Computed values

α-cristobalite SiO2(101) with 4.9 × 10¹⁴ F atoms per cm², etch step (*O)3SiF + CF3(g) → (*O)2SiF• + *OCF3 (CF3• breaking the Si-O back bond, from the O side), 1.63 nm² cell / r²SCAN+rVV10 (remark: this method missed its lab check on barriers; semilocal DFT tends to lower or remove radicals' barriers) / activation barrier (from the adsorbed state) 3.18 eV / transition-state energy (relative to the separated reactants) 2.95 eV / overall barrier (largest rise from any state to a later one) 3.18 eV